Within DFT (PBEsol), a thin (10-10)-oriented layer of CaMgAu<sub>2</sub> (about 9 Å thick (on the ordered crystal's own axes), with Cu for the outermost Au) is found to have a workfunction of 3.1 eV. Sr<sub>2</sub>SnSb<sub>2</sub>(100) in P4/mbm (12.3 Å film) was studied in HSE06 hybrid DFT (remark: doubtful), where its workfunction equals 2.9 eV. Zr<sub>3</sub>Fe(100) in Cmcm (8.1 Å film) was studied in r2SCAN meta-GGA, where its workfunction equals 3.2 eV. The (100) surface of RuGeSi in P4/nmm (10.2 Å film) was studied in r2SCAN meta-GGA, where its workfunction equals 4.9 eV. Within HSE06 hybrid DFT, Pt<sub>3</sub>AgCu<sub>8</sub>(001) in C2/m (19.2 Å film) (remark: doubtful: the cells may differ in a second way, such as a distortion that only some of them made, so their differences needn't come from the stated change) is found to have a workfunction of 4.8 eV. The (001) surface of MnRhP in Pnma (10.5 Å film) was studied in r2SCAN meta-GGA, where its workfunction equals 4.4 eV. Within DFT (PBEsol), Mg<sub>7</sub>In<sub>2</sub>(11-20) in P-31m (8.3 Å film) (remark: doubtful: the cells may differ in a second way, such as a distortion that only some of them made, so their differences needn't come from the stated change) is found to have a workfunction of 3.6 eV. Within DFT-LDA, the (010) surface of Cu2NiO3 in Pmmn (4.7 Å film) (remark: not the ground state) is found to have a workfunction of 5.0 eV. Within HSE06 hybrid DFT, SrPdNiGa<sub>5</sub>(010) in Imm2 (14.2 Å film) is found to have a workfunction of 3.9 eV. Within DFT-LDA, a sheet of Ge2Si3C5 (remark: doubtful) is found to have a workfunction of 4.7 eV. The (110) surface of Pd4In3Al in P4/mmm (6.6 Å film) was studied in DFT (PBEsol), where its workfunction equals 4.6 eV. Within SOGGA, LaIrIn<sub>4</sub>(001) in Pmma (14.9 Å film) is found to have a workfunction of 3.3 eV.